1. CuOF (C2/m, no. 12): BEEF-vdW (remark: doubtful: it includes the strain energy of another functional's geometry) E_form -0.77 eV/atom
2. InGa2Sb3As6 (P3m1, no. 156): AM05 E_form 0.00 eV/atom
3. Fe5PtPdNi3 (Amm2, no. 38): HSE06 (remark: doubtful: it includes the strain energy of another functional's geometry) E_form -0.26 eV/atom
4. Mg4ZnTe5 (R-3m): r²SCAN E_form -0.81 eV/atom
5. Ag5Au2 (I4/mmm): PBEsol E_form -0.02 eV/atom
6. In2Ga2PAs3 (F-43m, no. 216): PBEsol E_form -0.23 eV/atom
7. Ge2Sn4Se5Te (P3m1, no. 156): PBEsol E_form -0.34 eV/atom
8. Cs4Ag4Tl4BiSb3 (R3m, no. 160): PBEsol E_form -0.20 eV/atom
9. Pb2SnSi3C6 (P1, no. 1): HSE06 E_form 0.88 eV/atom
10. Li2ZnGeSe4 (I-42m, no. 121): SevenNet-l3i5 (machine-learned potential) E_form -0.78 eV/atom
11. CaZrPb2O6 (F-43m, no. 216): LDA (remark: doubtful: it includes the strain energy of another functional's geometry) E_form -2.25 eV/atom
12. LaNi4In (Cmmm, no. 65): PET-OMat-S (machine-learned potential) E_form -0.31 eV/atom
13. Ba2CdO3 (I4/mmm, no. 139): MS2 (remark: doubtful: it includes the strain energy of another functional's geometry) E_form -1.95 eV/atom
14. LaAuGa6 (P4/mmm): optB88-vdW (remark: doubtful: it includes the strain energy of another functional's geometry) E_form -0.42 eV/atom
15. KAlTe2 (C2/c, no. 15): AM05 (remark: doubtful: it includes the strain energy of another functional's geometry) E_form -0.79 eV/atom
16. Li2KAsI6 (R-3, no. 148): PBEsol E_form -1.05 eV/atom
17. Mg4ZnCdSe6 (C2, no. 5): HSE06 E_form -1.11 eV/atom
18. Cd3SnSeTe3 (R3m, no. 160): MACE-MPA-0 (machine-learned potential) E_form -0.35 eV/atom
19. In4AlP4As (R3m, no. 160): PBEsol E_form -0.25 eV/atom
20. RuSnPb (Ima2): PBEsol+SOC (remark: doubtful: it includes the strain energy of another functional's geometry) E_form 0.05 eV/atom
21. CaLa2CoO6 (R-3, no. 148): r²SCAN E_form -2.83 eV/atom
22. Ta3AsS6 (P21/m, no. 11): r²SCAN+D3(BJ) (remark: doubtful: it includes the strain energy of another functional's geometry) E_form -0.82 eV/atom
23. Ir2P5O12 (C2/m, no. 12): SevenNet-0 (machine-learned potential) E_form -1.21 eV/atom
24. PbBeZn2Te4 (P3m1, no. 156): PET-MAD-S 1.6 (machine-learned potential) E_form -0.42 eV/atom